Ba2PtZn2 (C2/m), Ni substituting for Pt, 1 in 6 | DFT (r2SCAN) | substitutional energy 2.03 eV